transition-state theory on rev-vdW-DF2//r²SCAN+rVV10 gives tricarbonyl(trimethylenemethane)ruthenium adsorbed on a full inhibitor layer of aniline (bound by aniline → C6H6N* + H*; 1.4 per nm²) on dried amorphous SiO2, with strained, exposed Si and 1.4 free OH per nm² (1.45 nm² cell) (remark: not checked against measurements; one patch of a glass that a learned potential made; the slab has a lower form; with estimated vibrations) a kB T² d ln k_des/dT for molecular desorption at 250 °C of 0.50 eV, a log10 of the rate constant for non-dissociative desorption in s⁻¹ at 150 °C of 11.6 and a log10 of the rate constant for non-dissociative desorption in s⁻¹ at 250 °C of 12.7.